Simulation summary

formula & space group & system & theory & Bader charge of Lu (ground state) [e] \\
\hline
monoclinic HfO2 & P21/c & Lu on Hf's site next to a vacancy of O, charge +1, on the O site with 3 Hf at 2.04 to 2.14 Å, atom: Lu with 6 O at 2.13 to 2.27 Å, part of the defect & r²SCAN & 2.17 \\